First-principles data

According to r2SCAN+rVV10, a surface Al atom (bonded to 2 Al, and to O and C of the adsorbate; 1.1 Å above the adsorbate-free surface's top heavy atom) beside the adsorbed product of the step OMe* → O* + CH3* (earlier: OMe is adsorbed alone) on clean Al(111) (0.91 nm⁻² coverage) (remark: the product may have lower forms) has a shortest Al–Al bond length of 2.86 Å, an upper end of the Al–Al bond-length range of 2.87 Å, a length of the Al-O bond to the adsorbed species of 1.83 Å and a length of the Al-C bond to the adsorbed species of 1.97 Å.